Simulation summary

orthorhombic Pd$_2$S in Imma / r2SCAN+rVV10 / ρ$_{calc}$: 8.24 g/cm³ / decomposition energy (negative if stable): 72 meV per atom / cohesive energy (E$_{coh}$): 4.26 eV/atom / DOS(E$_F$): 0.20 per eV per atom
tetragonal AlFeCu$_2$S$_4$ in I-42m / r²SCAN / average volume per atom: 18.3 A^3/atom
orthorhombic VSnO$_4$ in Cmmm / PBEsol+DMFT at 600 K / proportion of states on the magnetic ions at the poorer edge of the DMFT band gap, defined as 0 if the gap is absent or set by a broad band: 85 %
orthorhombic Cu$_2$RhTi$_2$Ge$_2$Si$_2$ in P2$_1$2$_1$2$_1$ / r²SCAN / average volume per atom: 14.3 A^3/atom